Calculated properties

| crystal | symmetry | functional | result |
|---|---|---|---|
| YAgSe2 | P-421m | r2SCAN | maximum phonon wavenumber 227 cm-1; highest longitudinal-optic mode frequency at the Brillouin zone centre 227 cm-1; average phonon frequency 119 cm-1; Debye temperature Θ_D based on the mean phonon frequency ⟨ω⟩ 229 K; maximum phonon gap 0 cm-1; zero-point energy 22.2 meV atom⁻¹ |
| Cr2UO6 | P-31m | r2SCAN+U | maximum phonon wavenumber 739 cm-1; average phonon frequency 374 cm-1; Debye temperature Θ_D based on the mean phonon frequency ⟨ω⟩ 717 K; maximum phonon gap 0 cm-1; zero-point energy 69.5 meV atom⁻¹; specific heat c_v at 298 K 0.386 J/(g K) |